DFT results

* Cu4In3AlSe8 in P1, #1: r²SCAN root-mean-square displacement of aluminum atoms along a at 298 K 0.101 Å, root-mean-square displacement of aluminum atoms along b at 298 K 0.100 Å, √⟨u_c²⟩ of Al at 298 K 0.102 Å, root-mean-square displacement of selenium atoms along a at 298 K 0.103 Å, root-mean-square displacement of selenium atoms along b at 298 K 0.104 Å, √⟨u_c²⟩ of Se at 298 K 0.104 Å
* Cu2ZrSn in P6_3/mmc, #194, neutral Va_Sn, Sn-rich: r²SCAN (remark: ends as Cu on Sn's site, 4.2 Å from a vacancy of Cu) formation energy E_f 0.79 eV